Compound & Space group & Functional & Longest Ru bond length in the first coordination shell [Å] \\
\hline
RuTa$_{5}$ & Cmmm & r2SCAN meta-GGA & 2.826 \\